compound & case & functional & remark & result \\
\hline
3C polytype of SiC (F-43m) in which thallium substitutes for 1.56% of the carbon atoms (7.6×10²⁰ dopants per cm³) & periodically repeated neutral dopants, lattice constants fixed at the undoped r2SCAN values, no SOC & TASK on r2SCAN geometries & not checked against measurements & shift of the valence band edge on doping (aligned at the host's cores) -0.116 eV; spectral weight kept by the valence band edge 88 %; share of the valence band edge on Tl 0.6 %; spin splitting of the valence band edge (minority minus majority) 0.010 eV; shift of the conduction band edge on doping (aligned at the host's cores) -0.014 eV; spectral weight kept by the conduction band edge 96 % \\
amorphous In-Ga-O with In:Ga = 1:5 & O atom (bonded to 2 In and 1 Ga; 3.26 Å from the defect) at interstitial H (charge +1; as a hydroxyl; nearest metals Ga at 2.4 Å, Ga at 2.6 Å, Ga at 2.7 Å, In at 2.8 Å and In at 2.9 Å) & DFT (r2SCAN) & not checked against measurements; a learned potential made the glass; without the cell's charged background, about 0.2 eV higher per unit of positive charge; with the core hole its sign may differ & initial-state O 1s binding-energy shift (relative to its element's mean in the defect-free film) -1.14 eV; initial-state O 1s binding-energy shift (relative to the same atom without the defect) 0.15 eV \\